First-principles data

crystal  symmetry  method  result
sodium rhodium hydride Na3RhH4  Cmcm, No. 63  r2SCAN shifted to the HSE06 gap  threshold energy for direct absorption of 10 per micrometer 1.66 eV; theoretical maximum power conversion efficiency of a 0.5 μm thick solar cell from direct absorption 30.0 %
intermetallic Mg3PdSn  Pmma, No. 51  r2SCAN meta-GGA  plasma frequency ωp 5.82 eV; RMS Fermi velocity 10.2 ×10⁵ m/s; electrical resistivity times electron MFP 15.6 ×10⁻¹⁶ Ω m²; minimum plasma frequency 4.93 eV; largest principal plasma frequency 6.86 eV; resistivity–mean free path product along the best axis 12.1 ×10⁻¹⁶ Ω m²